First-principles data

triclinic ordered Cs0.5K0.5TlO (P-1), neutral K monovacancy (V_K), 36-site supercell, all Δμ = 0 relative to the elemental phases
functional: r2SCAN+SOC
remark: doubtful: it includes the strain energy of another functional's geometry
defect formation energy: 2.56 eV

cassiterite (SnO2), neutral interstitial Li (Li_i), 24-atom cell, O-rich growth conditions
functional: LDA
remark: doubtful: it includes the strain energy of another functional's geometry
defect formation energy: -1.55 eV

trigonal ordered WS1.5Se0.5 (P3m1), neutral interstitial H (H_i), 24-site supercell, all Δμ = 0 relative to the elemental phases
functional: optB88-vdW
remark: doubtful: it includes the strain energy of another functional's geometry
defect formation energy: 1.44 eV

Hg4S2TeSe (P-4m2), neutral Se-on-Te antisite, 32-atom cell, from the pure elements
functional: PBEsol
defect formation energy: -0.21 eV

θ-TaN, neutral N monovacancy (V_N), 36-atom cell, Ta-rich growth conditions
functional: PBEsol
defect formation energy: 2.49 eV

cubic Hf3NbN4 (Pm-3m), neutral N monovacancy (V_N) (next to 4 Hf and 2 Nb), 32-site supercell, all Δμ = 0 relative to the elemental phases
functional: PBE
defect formation energy: 2.18 eV

monoclinic Fe9CoPt2 (P2/m), neutral Fe monovacancy (V_Fe) (site 6 of 6), 24-site supercell, all Δμ = 0 relative to the elemental phases
functional: r2SCAN
defect formation energy: 1.56 eV

orthorhombic HfZr3CN3 (Amm2), neutral N self-interstitial (N_i), 32-site supercell, all Δμ = 0 relative to the elemental phases
functional: r2SCAN
defect formation energy: 2.61 eV

B-Ta2O5, neutral O monovacancy (V_O) (site 1 of 3), 28-atom cell, Ta-rich growth conditions
functional: PET-OMat-S+D3(BJ) (machine-learned potential)
defect formation energy: 2.43 eV

wurtzite AlN, neutral N monovacancy (V_N), 48-atom cell, N-rich growth conditions
functional: PBE
remark: doubtful: it includes the strain energy of another functional's geometry
defect formation energy: 6.29 eV

α-NaFeO2-type SrHfN2 (R-3m), neutral Sr self-interstitial (Sr_i), 28-site supercell, all Δμ = 0 relative to the elemental phases
functional: PET-OMat-S (machine-learned potential)
defect formation energy: 8.41 eV

rhombohedral ordered Na0.5Li0.5NbO3 (R3), neutral antisite Na on the Li sublattice (Na_Li), 40-site supercell, all Δμ = 0 relative to the elemental phases
functional: AM05
remark: doubtful: it includes the strain energy of another functional's geometry
defect formation energy: 0.61 eV

θ-Al2O3, neutral Al monovacancy (V_Al) (6-fold site), 30-atom cell, O-rich growth conditions
functional: LDA
remark: doubtful: it includes the strain energy of another functional's geometry
defect formation energy: 4.76 eV

Li2ZrMoO6 (R3), neutral Zr-on-Mo antisite, 40-atom cell, from the pure elements
functional: PBE
defect formation energy: 0.69 eV

HfZrC2 (Pmmn), neutral Zr vacancy, 32-atom cell, from the pure elements
functional: LDA
defect formation energy: 9.57 eV

hexagonal TaWS4 (P-6m2), neutral antisite Ta on the W sublattice (Ta_W), 24-site supercell, all Δμ = 0 relative to the elemental phases
functional: PET-MAD-S 1.6 (machine-learned potential)
remark: doubtful: it includes the strain energy of another functional's geometry
defect formation energy: -0.96 eV

orthorhombic OsB2 (Pmmn), neutral B vacancy, 24-atom cell, B-rich
functional: r2SCAN
defect formation energy: 0.95 eV

α-BeBr2, neutral Br monovacancy (V_Br), 30-atom cell, Br-rich growth conditions
functional: PBEsol+D3(BJ)
remark: doubtful: it includes the strain energy of another functional's geometry
defect formation energy: 4.13 eV

rhombohedral Ge3C (R3m), neutral antisite Ge on the C sublattice (Ge_C), 28-atom cell, Ge-rich growth conditions
functional: MACE-MPA-0 (machine-learned potential)
defect formation energy: 0.90 eV

triclinic ordered Cd0.5Zn0.5S0.2Te0.8 (P1), neutral Zn self-interstitial (Zn_i), 40-site supercell, all Δμ = 0 relative to the elemental phases
functional: PBE+D3
remark: doubtful: it includes the strain energy of another functional's geometry
defect formation energy: 1.49 eV

monoclinic PtPdSi2 (P2_1/m), neutral antisite Pt on the Pd sublattice (Pt_Pd), 32-site supercell, all Δμ = 0 relative to the elemental phases
functional: SCAN
remark: doubtful: it includes the strain energy of another functional's geometry
defect formation energy: -0.41 eV

TiW2CN2 (P-6m2), neutral W-on-Ti antisite, 24-atom cell, from the pure elements
functional: r2SCAN
defect formation energy: 2.38 eV

trigonal BaCd2Sb2 (P-3m1), neutral Sb monovacancy (V_Sb), 30-site supercell, all Δμ = 0 relative to the elemental phases
functional: PBE
defect formation energy: 2.01 eV

orthorhombic HfGeO4 (Cmmm), neutral Hf monovacancy (V_Hf), biaxial ε∥ = -0.8%, (010) plane in the ordered lattice's basis, cell size 24 atoms, μi at pure-element values
functional: PBEsol
defect formation energy: 15.38 eV

A-type La2O3, neutral O monovacancy (V_O) (6-fold site), (0001) biaxial strain ε = +1.5%, 30-atom cell, La-rich limit
functional: PBEsol
defect formation energy: 0.49 eV

rhombohedral Li4Rh2ZnPb (R3m), neutral Li monovacancy (V_Li) (site 4 of 4), 32-site supercell, all Δμ = 0 relative to the elemental phases
functional: PET-OMat-S (machine-learned potential)
defect formation energy: 1.17 eV

rhombohedral ordered CaHf0.5Zr0.5S3 (R3), neutral Ca self-interstitial (Ca_i), 30-site supercell, all Δμ = 0 relative to the elemental phases
functional: LDA
remark: doubtful: it includes the strain energy of another functional's geometry
defect formation energy: -2.63 eV

PbSnBr2I2 (R3m), neutral Br-on-I antisite (next to 3 Sn), 24-atom cell, from the pure elements
functional: PBE+D3(BJ)
defect formation energy: -0.19 eV

monoclinic Pb5Sn3Se8 (P2/m), neutral Se monovacancy (V_Se) (site 3 of 5), 32-site supercell, all Δμ = 0 relative to the elemental phases
functional: LAK
remark: doubtful: it includes the strain energy of another functional's geometry
defect formation energy: 1.83 eV

trigonal AlVC2 (P3m1), neutral C monovacancy (v_C) (next to 1 Al and 3 V), 32-site supercell, all Δμ = 0 relative to the elemental phases
functional: r2SCAN+rVV10
remark: doubtful: it includes the strain energy of another functional's geometry
defect formation energy: 0.36 eV

wurtzite MgTe (P63mc), neutral Li interstitial, 36-atom cell, Te-rich
functional: LDA
remark: doubtful: it includes the strain energy of another functional's geometry
defect formation energy: 0.46 eV

trigonal In3Ga2AlN6 (P3m1), neutral In monovacancy (V_In) (site 1 of 3), 36-site supercell, all Δμ = 0 relative to the elemental phases
functional: PBEsol
remark: doubtful: it includes the strain energy of another functional's geometry
defect formation energy: 6.08 eV